First-principles data

When the recoil ejection of Cl from the surface of pristine Mo(100) after an uptake of 7.6 Cl atoms nm⁻² (primary knock-on atom Cl in the topmost position, 2 Cl–Mo bonds to the slab, directed along the normal toward vacuum, 0.79 nm² cell, 0 K) is calculated with r2SCAN molecular dynamics (remark: this method missed its lab check on differences between elements' cohesive energies), the threshold recoil energy is 4.52 eV and the ratio of the threshold recoil energy to the frozen-atom removal energy is 1.03. We ran r2SCAN+rVV10 on a single Pd atom adsorbed on 4H-SiC(0001) whose top-layer Si atoms each carry one H and found that its distance to the nearest H atom (at its lowest site) is 1.74 Å, its height above the clean surface's outermost atom (at its lowest site) is 0.42 Å, its Bader charge (at its lowest site) is -0.14 e and its magnitude of its Hirshfeld spin moment (at its lowest site) is 0.00 μB. We ran PBE0-D3(BJ)/SMD//B3LYP-D4 with no outer waters on the aqueous conversion of [Sc(C6H4O2)(H2O)4]⁺ (octahedral, singlet, ligand bound by 2 phenolic O) to [Sc(C6H5O2)(OH)(H2O)3]⁺ (octahedral, singlet, ligand bound by 1 phenolic O and 1 phenolic OH, protonated at coordinated phenolic O) (balanced by liquid water; ligand, in any protonation state: catecholate) (remark: not checked against measurements) and found that its standard Gibbs energy change at 25 °C is 16.8 kJ/mol. We ran PBEsol on HSE06 geometries on an Al–Cu defect pair (Al(Hf)–Cu(i)) in monoclinic HfO2 (space group P2_1/c, monoclinic) (charge +1, spin 1/2, about C1 symmetry, nucleus: Cu with 5 O at 1.90 to 2.30 Å, 1 Al at 2.49 Å and 1 Hf at 2.69 Å, part of the defect and with the most spin) (remark: transition-metal guests' couplings missed their lab check; much of the isotropic part may be the PAW potential's error; the orbital term is left out, and may be large) and found that its isotropic ⁶³Cu hyperfine coupling a is -213 MHz. We ran r2SCAN ΔSCF on r2SCAN+rVV10 geometries on a surface Ti atom (bonded to 5 O, and to C of the adsorbate; 0.9 Å below the adsorbate-free surface's top heavy atom) beside the adsorbed product of the step InMe3 → InMe2* + Me* on clean rutile TiO2(110) (0.87 nm⁻² coverage) (remark: its lab check passed, but had no case like this; the product may have lower forms; less sure for a transition metal in a compound) and found that its initial-state part of the Ti 2p3/2 shift (relative to the substrate's own line) is -0.48 eV. When a Li–Si defect pair (Li(Ga)–Si(Ga)) in β-Ga2O3 (space group C2/m, monoclinic) (charge 0, spin 1/2, on the Ga site with 4 O at a mean 1.84 Å and the Ga site with 4 O at a mean 1.84 Å, about C1 symmetry, nucleus: Ga with 4 O at 1.83 to 1.87 Å, 3.34 Å from the atom with the most spin) is calculated with HSE06 (remark: the isotropic part lacks core polarization), the principal ⁶⁹Ga hyperfine value (smallest in size) is -13.6 MHz, the principal ⁶⁹Ga hyperfine value (middle in size) is -15.0 MHz and the principal ⁶⁹Ga hyperfine value (largest in size) is -15.2 MHz. When C substituting for Si, plus added H, near the SiO2/4H-SiC(11-20) interface (interface 1, depth 2.3 Å on the 4H-SiC side) is calculated with r2SCAN (remark: one site in one model; shallow levels aren't counted; its depth differs with its charge), the stable charge with the Fermi level at the VBM of 4H-SiC is 1 e and the stable charge with the Fermi level at the CBM of 4H-SiC is -1 e. We ran DD-PBE0 on HSE06 geometries on Fe on Ga's site next to Ge on Ga's site in wurtzite GaN (space group P63mc) (charge +1, spin 5/2, about Cs symmetry, nucleus: Ga with 4 N at 1.94 to 1.95 Å, 3.18 Å from the atom with the most spin, mean of 2 alike) and found that its net spin on the atom (in its Voronoi cell) is 0.010 electrons. When (Sc, W) co-doped monoclinic ZrO2 (P21/c) with 6.25% Sc and 3.12% W on the cation sites (zero stress, one Zr29Sc2WO64 special quasirandom structure (SQS)) is calculated with r2SCAN (remark: not checked against measurements), the energy relative to the polar Pca21 phase is -48.9 meV per formula unit. When the aqueous cleavage of the Sn-O bond of Sn(OH)2F-OSn(OH)3 (a cluster model of SnO2) by OH⁻ (3 further explicit waters, etchant at 1 mol/L, hydrolysis) is calculated with PBE0-D3(BJ)/SMD//B3LYP-D4 (remark: this method missed its lab check; includes the metal's uptake of water; the metal may hold too few waters; forms with a further bridge, which can be much lower, were left out), the Gibbs energy of the reactant complex relative to the separated reactants (25 °C) is -152.3 kJ/mol and the Gibbs energy of the transition state relative to the separated reactants (Sn-O breaks, 25 °C) is -109.4 kJ/mol. When the gas-phase formation of HfH3F and AlH2F from HfH2F2 and AlH3 via ligand exchange is calculated with ωB97X-D3(BJ), the reaction entropy at 298 K and 1 bar is 7.5 J/(mol K) and the zero-point contribution to the reaction enthalpy is 0.9 kJ/mol. We ran RPBE//rev-vdW-DF2 on the reaction NH* → H* + N* on Al/Co-terminated CoAl(110) precovered with 14.3 Al per nm² (0.91 nm² cell) and found that its activation barrier from the adsorbed reactant is 1.72 eV and its energy of the transition state less that on the clean surface, both relative to the gas is -0.54 eV.